Computed values

formula  symmetry  system  method  remark  result
gaseous Mo(NCMe)2  -  name: bis(acetonitrile)molybdenum  PBE0-D3(BJ)//ωB97X-D3(BJ)  not checked against measurements  IP_vert 7.56 eV; AIE (cation rearranges) 5.32 eV; vertical EA 0.70 eV; anion VDE 1.86 eV
gas-phase dissociative electron attachment e⁻ + SbCl3(PMe3) → SbCl2(PMe3)⁻ + Cl  -  -  B2GP-PLYP-D3(BJ)//ωB97X-D3(BJ)  not checked against measurements  thermodynamic energy threshold E_thr at 0 K 1.32 eV
diamond (C)  -  S(C)-Al(C), charge +1  r²SCAN  such values missed their lab check; one k-point can split like atoms by about 0.3 eV  initial-state contribution to the C 1s XPS binding-energy shift from the pristine crystal, averaged over 3 atoms 2.0 Å from the defect centre -1.25 eV; initial-state contribution to the C 1s XPS binding-energy shift from the pristine crystal, averaged over 3 atoms 2.3 Å from the defect centre 1.70 eV; initial-state contribution to the C 1s XPS binding-energy shift from the pristine crystal, averaged over 3 atoms 2.8 Å from the defect centre 1.06 eV; initial-state contribution to the C 1s XPS binding-energy shift from the pristine crystal, averaged over 3 atoms 3.0 Å from the defect centre 1.02 eV; initial-state contribution to the C 1s XPS binding-energy shift from the pristine crystal, averaged over 3 atoms 3.4 Å from the defect centre 0.97 eV; initial-state C 1s core-level binding energy shift relative to the pristine crystal for an atom 3.5 Å from the defect center 1.06 eV
amorphous Ga₂O₃ network  -  reaction Ga-O + H2 → Ga-H + H-O of one molecule with one Ga-O bond, at one 1.87 Å bond picked as typical, with the attacked Ga bonded to 4 O, and the leaving O to 3 Ga at angles of 111° and 121° to the bond  r2SCAN+rVV10  a learned potential made the glass  calculated Eg(Γ) before the molecule arrives 2.60 eV; calculated Γ-point band gap of the supercell in the pre-reaction complex 2.62 eV
zero-bias junction of FE HfO₂(001) (Pca2_1) with Mo-terminated MoN(0001) on both sides  -  8 cation planes thick, NiAs-type MoN strained to fit the film, abrupt single-domain model, polarization counted from cubic fluorite  TASK on r2SCAN+rVV10 geometries  the same calculation in r2SCAN+rVV10 missed its lab check; the electrode is strained by up to 5.7%; includes any change in the interface's bonding  ferroelectric modulation of the electron barrier height (polarisation away from minus towards the electrode) -0.69 eV
aqueous conversion of [Sc(C3H3O4)(H2O)5]²⁺ (pentagonal bipyramidal, singlet, ligand bound by 2 carboxyl O, protonated at carboxyl O) to [Sc(C3H3O4)(H2O)6]²⁺ (capped octahedral, singlet, ligand bound by 1 carboxyl O, protonated at carboxyl O)  -  balanced by liquid water; ligand, in any protonation state: malonate  ωB97M-V/SMD//B3LYP-D4 with 12 explicit outer waters and a learned potential's vibrations  not checked against measurements; unsure by about 10 kJ/mol  standard free energy change ΔG° at 25 °C 22.0 kJ/mol
Si-Cl bond cleavage in SiH(SiH₃)₂-Cl (cluster model of halogen-etched Si) by aqueous HF₂⁻  -  3 further explicit waters, etchant at 1 mol/L, associative path  r2SCAN-D4/SMD//B3LYP-D4  this method missed its lab check; rough, as its top isn't a saddle  overall free-energy barrier ΔG‡ (25 °C, largest climb from the reactants or any earlier minimum) 26.9 kJ/mol; log10(k_Eyring/s⁻¹) per bond at 25 °C with 1 mol/L etchant 8.1
zinc-blende CdTe  F-43m  interstitial Si  r2SCAN+rVV10 with HSE06 band edges  a lower state may be missing; spin-orbit coupling matters here, and is left out  (+2/0) thermodynamic transition level above the valence band edge 1.05 eV; (+2/0) thermodynamic transition level below the conduction band edge 0.52 eV